First-principles data

formula	case	theory	remark	result
a-SiO<sub>2</sub> with a surface OH coverage of 4.1 per nm²	reaction O-H* + MoCl5 → O-MoCl4* + HCl at a full inhibitor layer of (dimethylamino)trimethylsilane (bound by SiMe3(NMe2) + H* → SiC3H9* + C2H7N; 2.8 per nm²), less one molecule per cell,, 1.45 nm² cell, gas at 10 Pa	transition-state theory on r²SCAN+rVV10	not checked against measurements; one patch of a glass that a learned potential made; the slab has a lower form; with estimated vibrations	Arrhenius activation energy at 400 °C, relative to the adsorbed state 0.70 eV; lg(A/s⁻¹) for the forward reaction of the adsorbed reactant, T = 400 °C 12.1; log10 k<sub>fwd</sub> (k<sub>fwd</sub> in s⁻¹, adsorbed reactant) at 400 °C 6.8; log10 γ (γ = reaction probability per collision) at 400 °C -5.9
a-Si<sub>3</sub>N<sub>4</sub> slab terminated by NH<sub>2</sub> (4.3 nm⁻²) and NH (4.3 nm⁻²)	reaction MeSH → SMe* + H* (by S-H scission, opening one of the surface's Si-N bonds; MeSH = methanethiol), 1.16 nm² cell, gas at 10 Pa	transition-state theory on ωB97M-V//r²SCAN+rVV10	r2SCAN+rVV10 missed its lab check on sticking probabilities; its edge-sharing tetrahedra may be unusually reactive; one patch of a glass that a learned potential made; the slab has a lower form; with estimated vibrations	Arrhenius activation energy at 250 °C, relative to the adsorbed state 0.78 eV; log10 k<sub>fwd</sub> (k<sub>fwd</sub> in s⁻¹, adsorbed reactant) at 250 °C 5.6; log10 of the back-reaction rate constant in s⁻¹ at 250 °C 6.8; log₁₀ of the forward reaction rate per surface site (s⁻¹) at 250 °C, back reaction ignored -1.3
bare TiN(100) slab	reaction [C6H5N]H* + TiCl4 → [C6H5N]TiCl3* + HCl at a full inhibitor layer of aniline (bound by aniline → C6H6N* + ½ H2; 4.5 per nm²), less one molecule per cell,, 1.78 nm² cell, gas at 10 Pa	transition-state theory on rev-vdW-DF2//r²SCAN+rVV10	not checked against measurements; a lower path may exist; from a constrained structure, not a true saddle; the top may be a constrained point on the way into the layer; with estimated vibrations	Arrhenius activation energy at 250 °C, relative to the adsorbed state 2.50 eV; log10 k<sub>fwd</sub> (k<sub>fwd</sub> in s⁻¹, adsorbed reactant) at 250 °C -10.6; log10 γ (γ = reaction probability per collision) at 250 °C -6.6
Cu (111), bare	reaction [CH3S]* + Hf(NMe2)4 → NMe2* + [CH3S]Hf(NMe2)3 (Hf(NMe2)4 = tetrakis(dimethylamido)hafnium) at a full inhibitor layer of methanethiol (bound by MeSH → CH3S* + ½ H2; 6.1 per nm²), less one molecule per cell,, 1.48 nm² cell, gas at 10 Pa	transition-state theory on optB88-vdW//r²SCAN+rVV10	not checked against measurements; with estimated vibrations	Arrhenius activation energy at 250 °C, relative to the adsorbed state 0.66 eV; log10 k<sub>fwd</sub> (k<sub>fwd</sub> in s⁻¹, adsorbed reactant) at 250 °C 6.7; log10 of the back-reaction rate constant in s⁻¹ at 250 °C 9.9; Arrhenius activation energy for product desorption into the gas phase at 250 °C 1.19 eV; log10 of the desorption rate constant of the gaseous product in s⁻¹ at 250 °C 9.5; log10 γ (γ = reaction probability per collision) at 250 °C -11.1
W (110), bare	reaction HfCp2Me2 → Hf(C5H5)2Me* + Me* (HfCp2Me2 = bis(cyclopentadienyl)dimethylhafnium), 1.13 nm² cell, gas at 10 Pa	transition-state theory on rev-vdW-DF2//r²SCAN+rVV10	this method missed its lab check on sticking probabilities; the adsorbed molecule has a nearly broken bond	Arrhenius activation energy at 250 °C, relative to the adsorbed state 1.88 eV; log10 k<sub>fwd</sub> (k<sub>fwd</sub> in s⁻¹, adsorbed reactant) at 250 °C -4.7; log₁₀ of the forward reaction rate per surface site (s⁻¹) at 250 °C, back reaction ignored -4.7
Si(100)-(2×1) surface with one NH<sub>2</sub> and one H per dimer and all NH<sub>2</sub> groups aligned on one side of the row	reaction NH2* + BuSH → SBu* + NH3 (BuSH = butanethiol), 1.18 nm² cell, gas at 10 Pa	transition-state theory on r²SCAN+rVV10	this method missed its lab check on sticking probabilities	Arrhenius activation energy at 250 °C, relative to the adsorbed state 0.56 eV; lg(A/s⁻¹) for the forward reaction of the adsorbed reactant, T = 250 °C 10.2; log10 k<sub>fwd</sub> (k<sub>fwd</sub> in s⁻¹, adsorbed reactant) at 250 °C 4.8; log10 of the back-reaction rate constant in s⁻¹ at 250 °C 4.2; log10 γ (γ = reaction probability per collision) at 250 °C -7.7
a-TiO<sub>2</sub> with a surface OH coverage of 4.1 per nm²	reaction O-H* + Ru(dmbd)(CO)3 → O-Ru(CO)3(dmbd·H)* (Ru(dmbd)(CO)3 = tricarbonyl(2,3-dimethylbutadiene)ruthenium), 1.46 nm² cell, gas at 10 Pa	transition-state theory on r²SCAN+rVV10	this method missed its lab check on sticking probabilities; a lower path may exist; one patch of a glass that a learned potential made	Arrhenius activation energy at 250 °C, relative to the adsorbed state 0.76 eV; lg(A/s⁻¹) for the forward reaction of the adsorbed reactant, T = 250 °C 12.6; log10 k<sub>fwd</sub> (k<sub>fwd</sub> in s⁻¹, adsorbed reactant) at 250 °C 5.3; log10 of the back-reaction rate constant in s⁻¹ at 250 °C 9.1; log₁₀ of the forward reaction rate per surface site (s⁻¹) at 250 °C, back reaction ignored -0.1
Mo (110), bare	reaction [C4H7O]* + Mo(cht)(CO)3 → [C4H7O]Mo(cht)(CO)2* + CO (Mo(cht)(CO)3 = tricarbonyl(cycloheptatriene)molybdenum) at a full inhibitor layer of butanal (bound by butanal → C4H7O* + ½ H2; 5.9 per nm²), less one molecule per cell,, 1.54 nm² cell, gas at 10 Pa	transition-state theory on optB88-vdW//r²SCAN+rVV10	not checked against measurements; a spectator ligand has slipped on or left its metal; an unconfirmed saddle; with estimated vibrations	Arrhenius activation energy at 250 °C, relative to the adsorbed state 2.82 eV; log10 k<sub>fwd</sub> (k<sub>fwd</sub> in s⁻¹, adsorbed reactant) at 250 °C -17.5; log10 of the back-reaction rate constant in s⁻¹ at 250 °C 1.0; log10 γ (γ = reaction probability per collision) at 250 °C -28.8
a-HfO<sub>2</sub> with a surface OH coverage of 6.7 per nm²	reaction [C6H5N]H* + Hf(NMe2)4 → [C6H5N]Hf(NMe2)3* + HNMe2 (Hf(NMe2)4 = tetrakis(dimethylamido)hafnium) at a full inhibitor layer of aniline (bound by aniline + OH* → C6H6N* + H2O; 4.2 per nm²), 1.19 nm² cell, gas at 10 Pa	transition-state theory on optB88-vdW//r²SCAN+rVV10	not checked against measurements; a higher saddle may lie on the way; an unconfirmed saddle; one patch of a glass that a learned potential made; with estimated vibrations	Arrhenius activation energy at 250 °C, relative to the adsorbed state 1.73 eV; log10 k<sub>fwd</sub> (k<sub>fwd</sub> in s⁻¹, adsorbed reactant) at 250 °C -7.6; log10 γ (γ = reaction probability per collision) at 250 °C -18.4
a-Al<sub>2</sub>O<sub>3</sub> with a surface OH coverage of 7.2 per nm²	reaction O-H* + CoCp2 → O-Co(C5H5)* + CpH (CoCp2 = bis(cyclopentadienyl)cobalt), 1.11 nm² cell, gas at 10 Pa	transition-state theory on r²SCAN+rVV10	this method missed its lab check on sticking probabilities; a spin crossing wasn't calculated; one patch of a glass that a learned potential made; the slab has a lower form	Arrhenius activation energy at 250 °C, relative to the adsorbed state 1.22 eV; lg(A/s⁻¹) for the forward reaction of the adsorbed reactant, T = 250 °C 12.6; log10 k<sub>fwd</sub> (k<sub>fwd</sub> in s⁻¹, adsorbed reactant) at 250 °C 0.9; log10 of the back-reaction rate constant in s⁻¹ at 250 °C 11.1; log10 γ (γ = reaction probability per collision) at 250 °C -9.0
bare Ru(0001)	reaction Ru(tmm)(CO)3 → Ru(tmm)(CO)2* + CO* (Ru(tmm)(CO)3 = tricarbonyl(trimethylenemethane)ruthenium) at a full inhibitor layer of aniline (bound by aniline → C6H6N* + ½ H2; 1.9 per nm²), less one molecule per cell,, 1.57 nm² cell, gas at 10 Pa	transition-state theory on optB88-vdW//r²SCAN+rVV10	not checked against measurements; with estimated vibrations	Arrhenius activation energy at 250 °C, relative to the adsorbed state 0.04 eV; log10 k<sub>fwd</sub> (k<sub>fwd</sub> in s⁻¹, adsorbed reactant) at 250 °C 12.7; log10 of the back-reaction rate constant in s⁻¹ at 250 °C 10.8; log₁₀ of the forward reaction rate per surface site (s⁻¹) at 250 °C, back reaction ignored 4.2
a-InGaZnO<sub>4</sub> with a surface OH coverage of 6.9 per nm²	reaction O-[C3H9Si]* + MoO2Cl2 → O-MoO2Cl* + [C3H9Si]Cl at a full inhibitor layer of (dimethylamino)trimethylsilane (bound by SiMe3(NMe2) + H* → SiC3H9* + C2H7N; 3.4 per nm²), 1.16 nm² cell, gas at 10 Pa	transition-state theory on optB88-vdW//r²SCAN+rVV10	not checked against measurements; one patch of a glass that a learned potential made; the slab has a lower form; with estimated vibrations	Arrhenius activation energy at 400 °C, relative to the adsorbed state 2.07 eV; log10 k<sub>fwd</sub> (k<sub>fwd</sub> in s⁻¹, adsorbed reactant) at 400 °C -5.2; log10 of the back-reaction rate constant in s⁻¹ at 400 °C 10.2; log10 γ (γ = reaction probability per collision) at 400 °C -19.7